Calculated properties

formula  space group  theory  result
RbLi2TaSe4  Ama2  r2SCAN+rVV10  per-atom electron population of the occupied Rb(4p) states 6.0; VBM-referenced center of mass of the occupied Rb 4p partial DOS -10.59 eV; per-atom electron population of the occupied Ta(5d) states 3.8; per-atom electron population of the occupied Se(4p) states 4.8; VBM-referenced center of mass of the occupied Se 4p partial DOS -1.80 eV
tetragonal As2NiRhSr  I-4m2, #119  DFT-r2SCAN  interband ε_2 at 0.5 eV 48; interband ε_2 at 0.75 eV 36; interband ε_2 at 1 eV 17; interband ε_2 at 1.25 eV 16; interband ε_2 at 1.5 eV 11; interband ε_2 at 2 eV 8.6
monoclinic BaCoLaO4  Cm, #8  r2SCAN+U  interband ε_2 at 0.5 eV 5.0; interband ε_2 at 0.75 eV 3.2; interband ε_2 at 1 eV 3.7; interband ε_2 at 1.25 eV 3.3; interband ε_2 at 1.5 eV 2.0; interband ε_2 at 2 eV 2.0
Ti6ZnIn5  Cmmm  DFT-r2SCAN  V/N 18.6 Å^3/atom
cubic CaLa2Se4  Fd-3m, #227  r2SCAN+rVV10  per-atom electron population of the occupied La(5d) states 1.7; per-atom electron population of the occupied La(4f) states 0.2; VBM-referenced center of mass of the occupied La 4f partial DOS -0.58 eV; per-atom electron population of the occupied Se(4p) states 4.9; VBM-referenced center of mass of the occupied Se 4p partial DOS -1.08 eV
orthorhombic NbSbSn  Fddd, #70  DFT-r2SCAN  DOS at the Fermi level (SOC included) 0.37 per eV per atom
tetragonal Al4PdTi3  P4/mmm, #123  DFT-r2SCAN  V/N 15.6 Å^3/atom
orthorhombic La2NiRhZn4  Amm2, #38  DFT-r2SCAN  mean Bader basin volume V_Bader of La 22.2 Å^3; mean Bader basin volume V_Bader of Ni 16.1 Å^3; mean Bader basin volume V_Bader of Rh 21.0 Å^3; mean Bader basin volume V_Bader of Zn 17.7 Å^3
triclinic C18H15FN2O2  P-1, #2  DFT-HSE06  calculated energy gap 3.84 eV
HgBrCl  P21/m  r2SCAN+rVV10  average Hg Bader charge 0.81 e; average Br Bader charge -0.34 e; average Cl Bader charge -0.47 e
orthorhombic Au5CuMg2  Pbam, #55  DFT-r2SCAN  mean imaginary part of the interband dielectric function from 800 to 2500 nm 29
monoclinic Se4TeTl2  C2/m, #12  r2SCAN+rVV10  mean Bader basin volume V_Bader of Tl 29.7 Å^3; mean Bader basin volume V_Bader of Te 30.7 Å^3; mean Bader basin volume V_Bader of Se 28.5 Å^3
CaMgZnF6  P-31c  DFT-r2SCAN  average Ca Bader charge 1.71 e; average Mg Bader charge 1.79 e; average Zn Bader charge 1.51 e; average F Bader charge -0.84 e
monoclinic I6MgSc2  C2/m, #12  r2SCAN+rVV10  magnetization M 0.00 μB per atom
ZrTi3C2  P-3m1  DFT-r2SCAN  per-atom electron population of the occupied Zr(4d) states 3.0; mean energy of the filled zirconium 4d states measured from the Fermi level -2.16 eV; per-atom electron population of the occupied Ti(3d) states 2.8; mean energy of the filled titanium 3d states measured from the Fermi level -1.88 eV; per-atom electron population of the occupied C(2p) states 3.4; mean energy of the filled carbon 2p states measured from the Fermi level -3.34 eV
monoclinic Ga3PtY3  C2/m, #12  DFT-r2SCAN  abs. cross section per particle volume (small sphere in water, 400–700 nm) 21 μm²/μm³; abs. cross section per particle volume (small sphere in water, 700–1350 nm) 6.5 μm²/μm³
CrPt6Cu  P4/mmm  DFT-r2SCAN  logarithmic volume derivative of the magnetic moment 1.10; bulk modulus of elasticity 239 GPa
KPr(SO4)2  P-1  DFT-r2SCAN  energy offset between the first and second valence bands 0.03 eV
monoclinic FePt8V2  C2/m, #12  DFT-r2SCAN  bandgap calculated with spin–orbit coupling (SOC) 0.00 eV
tetragonal AuLa5Te4  I4/m, #87  r2SCAN+rVV10  worst-axis resistivity scaling figure of merit ρ_0 × λ 107 ×10⁻¹⁶ Ω m²
rhombohedral Ca2GaPd  R3m, #160  r2SCAN+rVV10  dip position in the reflection spectrum 510 nm; reflectance at the dip minimum 49 %
ScMo  Imma  DFT-r2SCAN  real part of the relative permittivity at 633 nm 8.2; imaginary part of the relative permittivity at 633 nm 24
tetragonal Au2InSrZn  I-4m2, #119  DFT-r2SCAN  modulus of the zinc nuclear quadrupole coupling e²Qq/h 0.576 MHz; maximum zinc nuclear quadrupole resonance (NQR) frequency 0.173 MHz; V_zz at the In nucleus -6.50 ×10²¹ V/m²; EFG asymmetry parameter η at the In site 0.00; modulus of the indium nuclear quadrupole coupling e²Qq/h 121 MHz; maximum indium nuclear quadrupole resonance (NQR) frequency 20.2 MHz
Ni7GaGe2  I4/mmm  DFT-r2SCAN  intensity reflection coefficient at 450 nm 49 %; intensity reflection coefficient at 550 nm 58 %; intensity reflection coefficient at 633 nm 63 %; intensity reflection coefficient at 650 nm 64 %